Simulation summary

## V7YO19 in P6_3mc, hexagonal
DD-r2SCANH with spin-orbit coupling results
calculated VBM–CBM gap: 5.96 eV

## Cu3Ta4O12 in C2/m
r2SCAN meta-GGA results
ΔHf: -2.35 eV atom⁻¹

## CuLi2P in P6_3/mmc, hexagonal
HSE06 hybrid DFT results
ΔHf: -0.65 eV atom⁻¹

## La4SrO6 in Cmcm, orthorhombic
r2SCAN meta-GGA results
D_calc: 6.45 g/cm3
E_coh: 6.39 eV atom⁻¹
total DOS at the Fermi energy: 0.206 per eV per atom

## NdTlSe2 in R-3m, rhombohedral
HSE06 hybrid DFT results
remark: 4f levels left out
calculated VBM–CBM gap: 1.77 eV

## La2WMoN6 in Pc
r2SCAN meta-GGA results
average volume per atom: 13.1 A^3/atom

## Bi2Te3 in P-3m1, neutral Bi vacancy, Bi-rich
r2SCAN+rVV10 results
E_f: 2.51 eV

## malayaite (SnCaSiO5)
r2SCAN+rVV10 results
magnetization M: 0.00 μB per atom